Simulation summary

## GaAlBN₃ [Cmc2₁, No. 36], neutral vacancy on the N sublattice (site 1 of 3), 24-atom cell, μi = μi(pure element)
hybrid DFT (HSE06) results
remark: doubtful: it includes the strain energy of another functional's geometry
defect formation energy: 4.95 eV